Computed values

According to r2SCAN+rVV10, Ba2BiNbO6 in R-3 has a static dielectric constant of 191. At the r2SCAN+rVV10 level, pyrite-type CdSe2 shows a static dielectric constant of 16. At the r2SCAN+rVV10 level, NaZnP in P213 shows a static dielectric constant of 12. At the r2SCAN+rVV10 level, NbCl4 in C2/m shows a static dielectric constant of 7.